First-principles data

## Sb₄S₃Te₃ (C2/m)
PET-OMat-S (machine-learned potential) results
remark: doubtful: it relaxed to a cell whose proportions differ from the given one's by over 8%
polycrystalline shear modulus in the Voigt-Reuss-Hill approximation: 5.82 GPa
Hill-averaged Young's modulus: 14.40 GPa
νH: 0.237
vL (polycrystal): 1.829 km s⁻¹
isotropic aggregate VS: 1.073 km s⁻¹
θD from the mean sound velocity: 111.9 K

## CdHg₂ZnS₄ (Cm)
MACE-MPA-0 (machine-learned potential) results
polycrystalline shear modulus in the Voigt-Reuss-Hill approximation: 17.64 GPa
Hill-averaged Young's modulus: 47.59 GPa

## TiRuRhAl (P4mm)
r²SCAN results
remark: doubtful: differences from other cells or methods may come from unequal k-meshes, smearings or other settings
polycrystalline shear modulus in the Voigt-Reuss-Hill approximation: 112.6 GPa
Hill-averaged Young's modulus: 288.6 GPa
elastic stiffness coefficient c11: 360.3 GPa
elastic stiffness coefficient c12: 172.9 GPa
elastic stiffness coefficient c13: 125.9 GPa
elastic stiffness coefficient c33: 411.9 GPa

## MgCdZn2O4 (Amm2)
SevenNet-l3i5 (machine-learned potential) results
polycrystalline shear modulus in the Voigt-Reuss-Hill approximation: 27.46 GPa
Hill-averaged Young's modulus: 75.68 GPa
highest phonon frequency at q = 0 for the cell used in the calculation: 551.4 cm-1
mixing energy relative to MgZnO₂ and CdZnO₂ in the Cmmm structure: 18.10 meV atom⁻¹
νH: 0.378
vL (polycrystal): 5.346 km s⁻¹

## HfTiNi2Sn2 (Pmn21)
PET-OMat-S (machine-learned potential) results
polycrystalline shear modulus in the Voigt-Reuss-Hill approximation: 71.23 GPa
Hill-averaged Young's modulus: 179.3 GPa
νH: 0.259
vL (polycrystal): 4.984 km s⁻¹
isotropic aggregate VS: 2.844 km s⁻¹
θD from the mean sound velocity: 357.3 K

## CuAu-ordered Ga₂AsP (P4̄m2)
LDA results
polycrystalline shear modulus in the Voigt-Reuss-Hill approximation: 50.94 GPa
Hill-averaged Young's modulus: 126.5 GPa
mixing energy relative to GaP and GaAs in the F4̄3m structure: 8.667 meV atom⁻¹
νH: 0.241
vL (polycrystal): 5.539 km s⁻¹
isotropic aggregate VS: 3.234 km s⁻¹

## NaLaGa₈ (C2/m)
PET-OMAD-S (machine-learned potential) results
polycrystalline shear modulus in the Voigt-Reuss-Hill approximation: 20.16 GPa
Hill-averaged Young's modulus: 53.81 GPa

## AlGaH₆ (Imma)
PET-OMat-S (machine-learned potential) results
polycrystalline shear modulus in the Voigt-Reuss-Hill approximation: 28.62 GPa
Hill-averaged Young's modulus: 64.69 GPa
highest phonon frequency at q = 0 for the cell used in the calculation: 1823 cm-1
mixing energy relative to AlH₃ and GaH₃ in the Fd3̄m structure: 14.68 meV atom⁻¹

## TiVMo₂O₈ (P1̄)
CHGNet 0.3.0 (machine-learned potential) results
remark: doubtful: it relaxed to a cell whose proportions differ from the given one's by over 8%
polycrystalline shear modulus in the Voigt-Reuss-Hill approximation: 47.32 GPa
Hill-averaged Young's modulus: 129.9 GPa
highest phonon frequency at q = 0 for the cell used in the calculation: 612.6 cm-1
νH: 0.372
vL (polycrystal): 6.765 km s⁻¹
isotropic aggregate VS: 3.049 km s⁻¹

## Sn2GeSi (R3m)
PBE+D3 results
remark: doubtful
polycrystalline shear modulus in the Voigt-Reuss-Hill approximation: 33.15 GPa
Hill-averaged Young's modulus: 81.17 GPa
elastic stiffness coefficient c11: 98.43 GPa
elastic stiffness coefficient c12: 27.72 GPa
elastic stiffness coefficient c13: 21.09 GPa
elastic stiffness coefficient c33: 104.8 GPa

## Co5Ge2Si3 (P4/mmm)
MACE-MPA-0 (machine-learned potential) results
polycrystalline shear modulus in the Voigt-Reuss-Hill approximation: 34.31 GPa
Hill-averaged Young's modulus: 97.20 GPa
elastic stiffness coefficient c11: 264.4 GPa
elastic stiffness coefficient c12: 185.2 GPa
elastic stiffness coefficient c13: 165.4 GPa
elastic stiffness coefficient c33: 211.8 GPa

## Zn5S2Se2Te (I-4m2)
Stillinger-Weber (force field) results
polycrystalline shear modulus in the Voigt-Reuss-Hill approximation: 30.49 GPa
Hill-averaged Young's modulus: 81.64 GPa
elastic stiffness coefficient c11: 143.5 GPa
elastic stiffness coefficient c12: 55.37 GPa
elastic stiffness coefficient c13: 65.07 GPa
elastic stiffness coefficient c33: 106.4 GPa

## Pb₂Si₃Ge₅ (C2)
PET-MAD-S 1.6 (machine-learned potential) results
polycrystalline shear modulus in the Voigt-Reuss-Hill approximation: 35.32 GPa
Hill-averaged Young's modulus: 88.84 GPa
highest phonon frequency at q = 0 for the cell used in the calculation: 380.6 cm-1
νH: 0.258
vL (polycrystal): 4.346 km s⁻¹
isotropic aggregate VS: 2.483 km s⁻¹

## LaScH₄ (R3̄m)
PET-OMat-S (machine-learned potential) results
polycrystalline shear modulus in the Voigt-Reuss-Hill approximation: 37.30 GPa
Hill-averaged Young's modulus: 94.78 GPa
elastic stiffness coefficient c11: 117.1 GPa
elastic stiffness coefficient c12: 38.00 GPa
elastic stiffness coefficient c13: 40.47 GPa
elastic stiffness coefficient c33: 152.4 GPa

## Yb₄SO₃ (Pm3̄m)
GGA-PBE results
remark: doubtful
polycrystalline shear modulus in the Voigt-Reuss-Hill approximation: 71.83 GPa
Hill-averaged Young's modulus: 170.9 GPa
mixing energy relative to YbO and YbS in the Fm3̄m structure: 184.8 meV atom⁻¹
νH: 0.189
vL (polycrystal): 4.339 km s⁻¹
isotropic aggregate VS: 2.686 km s⁻¹

## CSi₂ (Cm)
PET-OMAD-S (machine-learned potential) results
polycrystalline shear modulus in the Voigt-Reuss-Hill approximation: 86.92 GPa
Hill-averaged Young's modulus: 216.8 GPa
νH: 0.247
vL (polycrystal): 9.542 km s⁻¹
isotropic aggregate VS: 5.530 km s⁻¹
θD from the mean sound velocity: 771.6 K